TiTa₂Nb₃ (P4/mmm), ε_[110] = -1.5%, uniaxial
functional: CHGNet 0.3.0 (machine-learned potential)
strain energy per atom: 0.518 meV/atom
uniaxial tensile stress (negative in compression): -0.551 GPa

RuCu₂ (P3̄m1)
functional: HSE06
N(E) within ~0.2 eV of E_F: 0.501 states/eV per atom
average electron speed at the Fermi level: 6.280 10⁵ m/s

InYScAl (F4̄3m)
functional: rSCAN
calculated band gap E_g: 0.00 eV

ordered W₀.₂₅Mo₀.₇₅Se₂ (P6̄m2)
functional: HSE06+D3(BJ)
lowest ω_opt(Γ) (< 0 if imaginary): 23.62 cm-1

Sr₃ZrAl₂O₉ (P3̄m1)
functional: LDA
N(E) within ~0.4 eV of E_F: 0.553 states/eV per atom

NaAu (Cmcm)
functional: r2SCAN
N(E) within ~0.2 eV of E_F: 0.239 states/eV per atom
average electron speed at the Fermi level: 11.00 10⁵ m/s

ordered In₀.₄Ga₀.₄Al₀.₂Sb (I4̄m2)
functional: r2SCAN
lowest ω_opt(Γ) (< 0 if imaginary): 38.56 cm-1
mean κ_lat (T = 300 K): 14.05 W m-1 K-1
phonon thermal conductivity κ_ph in the plane normal to c at room temperature: 16.24 W m-1 K-1
Tr(κ_L)/3 at room temperature with zero isotopic mass variance: 14.19 W m-1 K-1

Heusler HfRu2Sn (Fm-3m)
functional: PBEsol
N(E) within ~0.2 eV of E_F: 0.114 states/eV per atom

Al₄N₃P (Pm), +1.5% (001) biaxial strain
functional: vdW-DF-cx
calculated smallest valence-to-conduction band gap at the same k-point: 0.612 eV

YPd₂Al₃ (P6/mmm), +3% (101̄0) biaxial strain
functional: r2SCAN
calculated band gap E_g: 0.00 eV

VRh₃ (Pm3̄m)
functional: PET-OMAD-S (machine-learned potential)
polycrystalline P-wave velocity: 6.536 km s⁻¹
speed of sound (shear waves, polycrystal): 3.782 km s⁻¹
θ_D^el: 528.6 K

TaNb2Mo3 (Amm2)
functional: PBEsol
polycrystalline P-wave velocity: 5.571 km s⁻¹
speed of sound (shear waves, polycrystal): 2.730 km s⁻¹
θ_D^el: 359.8 K

Ca₂TaO₃ (C2/m)
functional: PBEsol
remark: doubtful: a missing or small moment may come from starting with too little spin, or none
N(E) within ~0.4 eV of E_F: 0.258 states/eV per atom

LuCo₂Ge₂ (I4/mmm), ε_[001] = +3%, uniaxial
functional: HSE06
N(E) within ~0.2 eV of E_F: 0.232 states/eV per atom
strain energy per atom: 7.963 meV/atom
uniaxial tensile stress (negative in compression): 5.544 GPa

ordered Sn₀.₄Si₀.₄Ge₀.₂ (R3m), ε_[0001] = -2.4%, uniaxial
functional: HSE06
strain energy per atom: 6.334 meV/atom
uniaxial tensile stress (negative in compression): -3.198 GPa

Ba3Bi2O5Se (P4/mmm)
functional: PBEsol
calculated band gap E_g: 0.00 eV

Bi₂STeCl₂ (P3m1)
functional: DD-RSH-CAM
calculated band gap E_g: 1.80 eV

Ag₂SiSe₃ (P2₁/c)
functional: PBEsol
speed of sound (shear waves, polycrystal): 1.585 km s⁻¹
θ_D^el: 185.4 K

ZrRhSb (F4̄3m)
functional: PBEsol
isotropic shear modulus μ (Hill approximation): 68.69 GPa
VRH Young's modulus: 179.1 GPa
elastic stiffness c11: 239.7 GPa
elastic stiffness c12: 108.7 GPa
elastic stiffness c44: 70.89 GPa

RuOF (P3m1)
functional: PBEsol+DMFT
max. long-lived d moment (PM state): 0.934 μB
max. instantaneous d moment: 1.373 μB

Pd2InAl (P4/mmm)
functional: WC+SOC
N(E) within ~0.2 eV of E_F: 0.330 states/eV per atom
average electron speed at the Fermi level: 8.558 10⁵ m/s

BaSrTlTaO6 (F-43m)
functional: r2SCAN
highest zone-center phonon frequency of the computed cell: 832.0 cm-1

Li₃LuSc₂Te₆ (P3̄1m)
functional: r2SCAN
average electron effective mass: 0.58 m₀

MoNiSi₂ (P4/nmm)
functional: PET-OMAD-S (machine-learned potential)
elastic stiffness c44: 125.8 GPa
Voigt-Reuss-Hill Poisson ratio ν_VRH: 0.279
polycrystalline P-wave velocity: 6.986 km s⁻¹
speed of sound (shear waves, polycrystal): 3.865 km s⁻¹
θ_D^el: 548.0 K